Calculated properties

crystal; symmetry; method; remark; result
ordered Ga0.8In0.2N; No. 71; r2SCAN meta-GGA; -; "hole effective mass m_h* harmonically averaged over directions 0.616 m0; ω_max(Γ) of the simulation cell 653.9 1/cm"
Na3HF2; No. 71; HLE16; doubtful; hole effective mass m_h* harmonically averaged over directions 4.195 m0
CdB2GeO6; R-3; r2SCAN meta-GGA; doubtful; hole effective mass m_h* harmonically averaged over directions 1.670 m0
Zn2GeSiN4; No. 121; r2SCAN meta-GGA; -; hole effective mass m_h* harmonically averaged over directions 1.265 m0
SrAs2SeS3; No. 1; r2SCAN meta-GGA; doubtful; hole effective mass m_h* harmonically averaged over directions 1.308 m0
AgInCl3Br; No. 1; r2SCAN meta-GGA; doubtful; hole effective mass m_h* harmonically averaged over directions 1.839 m0
BaNiF6; R-3; PBEsol+U; doubtful; hole effective mass m_h* harmonically averaged over directions 3.083 m0
Cs2CaCd2Te4; No. 12; r2SCAN+D3(BJ)-ATM; -; hole effective mass m_h* harmonically averaged over directions 0.582 m0
Bi2SeO6; No. 68; r2SCAN meta-GGA; doubtful; hole effective mass m_h* harmonically averaged over directions 1.635 m0
ordered Cd0.8Hg0.2Se; No. 82; r2SCAN meta-GGA; -; hole effective mass m_h* harmonically averaged over directions 0.173 m0
Li2BaGeSe2S2; No. 42; r2SCAN+SOC; -; hole effective mass m_h* harmonically averaged over directions 0.898 m0
CsMg4As3; No. 123; mBJ; -; hole effective mass m_h* harmonically averaged over directions 1.242 m0
Ag2Hg2P2Se3S5; No. 1; DFT (PBEsol); -; "hole effective mass m_h* harmonically averaged over directions 0.784 m0; polycrystalline shear modulus in the Voigt-Reuss-Hill approximation 17.40 GPa; VRH-averaged elastic modulus E 44.94 GPa; ω_max(Γ) of the simulation cell 518.9 1/cm; energy relative to the composition-weighted average of AgHgPS4 and AgHgPSe4 in their Pc forms 0.293 meV per atom; VRH Poisson's ratio 0.292"
Bi4Sb2Se3; No. 164; DFT-LDA; -; "hole effective mass m_h* harmonically averaged over directions 0.153 m0; polycrystalline shear modulus in the Voigt-Reuss-Hill approximation 33.28 GPa; VRH-averaged elastic modulus E 82.40 GPa; elastic stiffness constant C11 104.8 GPa; elastic stiffness constant C12 27.78 GPa"
W4Se3S3Te2; No. 1; HSE06+D3(BJ); -; "hole effective mass m_h* harmonically averaged over directions 0.697 m0; polycrystalline shear modulus in the Voigt-Reuss-Hill approximation 53.04 GPa; VRH-averaged elastic modulus E 127.8 GPa; ω_max(Γ) of the simulation cell 420.1 1/cm; energy relative to the composition-weighted average of W2S3Te and W2Se3Te in their Cm forms 9.267 meV per atom; VRH Poisson's ratio 0.204"
Cs2Rb2TeHI; Imm2; rMGGAC; -; hole effective mass m_h* harmonically averaged over directions 1.853 m0